Computed values

Within HSE06, Zr2Pd2LiAg (Amm2, No. 38) (remark: doubtful: the cell and its end members may not have kept one structure) is found to have a mixing energy relative to ZrPdAg and ZrPdLi in the I4mm structure of -19.43 meV atom⁻¹.